First-principles data

As1 K1 O4 Sr1 (space group P212121, orthorhombic) by r²SCAN → energy offset between the first and second valence bands 0.00 eV
Ga2 K2 Se3 (space group C2/m, monoclinic) by r²SCAN+rVV10 → energy offset between the first and second valence bands 0.83 eV
Bi1 Ir1 Ti1 (space group F-43m, cubic) by r²SCAN → energy offset between the first and second valence bands 0.00 eV
Cd3 Na2 O14 P4 (space group P-1, triclinic) by r²SCAN → energy offset between the first and second valence bands 0.01 eV
Cd1 H1 P1 (space group Ama2, orthorhombic) by r²SCAN → energy offset between the first and second valence bands 0.72 eV
Ba3 Se9 Ta2 (space group P21/c, monoclinic) by r²SCAN+rVV10 → energy offset between the first and second valence bands 0.00 eV
potassium aurate(III) (KAuO2) (space group Pmmm, orthorhombic) by r²SCAN → energy offset between the first and second valence bands 1.51 eV
Ba2CaGa2O6 (space group I4/mmm) by r²SCAN → energy offset between the first and second valence bands 0.18 eV
bismuth trioxide (Bi2O3) (space group P42/nmc, tetragonal) by r²SCAN → energy offset between the first and second valence bands 0.00 eV
Ag1 Bi2 In1 Se5 (space group Cmc21, orthorhombic) by r²SCAN+rVV10 → energy offset between the first and second valence bands 0.00 eV
Sn(SeO3)2 (space group P21/c) by r²SCAN → energy offset between the first and second valence bands 0.09 eV
Br5 Cs1 Pb1 Tl2 (space group Immm, orthorhombic) by r²SCAN+rVV10 → energy offset between the first and second valence bands 0.89 eV
Cs3 Dy2 S6 Y1 (space group C2/m, monoclinic) by r²SCAN+rVV10 → energy offset between the first and second valence bands 0.00 eV
HgGa2Se2S2 (space group C2) by r²SCAN+rVV10 → energy offset between the first and second valence bands 0.07 eV
Cu1 S8 Sc5 (space group F-43m, cubic) by r²SCAN → energy offset between the first and second valence bands 0.00 eV
I1 O1 Th1 (space group R-3m, rhombohedral) by r²SCAN+rVV10 → energy offset between the first and second valence bands 2.98 eV
Ba1 Br6 Ca1 Sr1 (space group P-31c, trigonal) by r²SCAN+rVV10 → energy offset between the first and second valence bands 0.03 eV
Rb2NaPaTe4 (space group P2/m) by r²SCAN+rVV10 → energy offset between the first and second valence bands 0.07 eV
PtSe2Br6 (space group P-1) by r²SCAN+rVV10 → energy offset between the first and second valence bands 0.14 eV
Ba1 Cl1 Cu1 O2 (space group Cmcm, orthorhombic) by r²SCAN → energy offset between the first and second valence bands 0.02 eV
B1 Li1 O6 Si2 (space group Ibam, orthorhombic) by r²SCAN → energy offset between the first and second valence bands 0.24 eV
Tl5Br2Cl3 (space group C2/m) by r²SCAN+rVV10 → energy offset between the first and second valence bands 0.57 eV
Ba6 Nd2 O17 Ti4 (space group P63/mmc, hexagonal) by r²SCAN → energy offset between the first and second valence bands 0.00 eV
N1 P3 Sr6 (space group R-3, rhombohedral) by r²SCAN+rVV10 → energy offset between the first and second valence bands 0.07 eV
C12H12O3S (space group P-1, triclinic) by r²SCAN+rVV10 → energy offset between the first and second valence bands 0.08 eV
Zr2TiSnO8 (space group P2) by r²SCAN → energy offset between the first and second valence bands 0.08 eV
Au1 Po2 Rb1 (space group P4/mbm, tetragonal) by r²SCAN+rVV10 → energy offset between the first and second valence bands 0.00 eV
As2 Cd1 Cs2 Rb2 (space group R-3m, rhombohedral) by r²SCAN+rVV10 → energy offset between the first and second valence bands 0.31 eV
La3 O6 Y1 (space group R-3, rhombohedral) by r²SCAN → energy offset between the first and second valence bands 0.00 eV
AuAlTe2 (space group I-42m) by r²SCAN+rVV10 → energy offset between the first and second valence bands 0.00 eV
C14H12Br2O2 (space group P-1, triclinic) by r²SCAN+rVV10 → energy offset between the first and second valence bands 0.03 eV
As1 Cs1 F6 Rb2 (space group P21/c, monoclinic) by r²SCAN → energy offset between the first and second valence bands 0.00 eV